DFT results

formula & space group & case & method & remark & calculated band gap E$_g$ [eV] \\
\hline
Sn$_2$PbSi & R3m, #160 & - & WC & - & 0.00 \\
ε-Ti2N & P42/mnm & +0.75% uniaxial strain along [110] & hybrid DFT (HSE06) & - & 0.00 \\
FrGaO$_2$ & I-42d, #122 & - & DFT (r2SCAN) & - & 3.56 \\
SnCGeSi$_5$ & Pmm2, #25 & +4.5% shear, axes [001] and [010] & DFT-PBEsol & - & 0.00 \\
BaLaAuO$_4$ & I4mm, #107 & cell parameters taken from BaLaCuO$_4$ & hybrid DFT (HSE06) & doubtful: it relaxed to a cell whose proportions differ from the given one's by over 8% & 0.00 \\
PdAg & C2/m, #12 & - & hybrid DFT (HSE06) & - & 0.00 \\
CdGaSbS & R3m, #160 & (11-20) plane strained biaxially by -1.6% & HSE03 & - & 0.71 \\
Al$_5$NP$_3$As & R3m, #160 & cell parameters taken from Ga$_5$NP$_3$As & hybrid DFT (HSE06) & - & 0.73 \\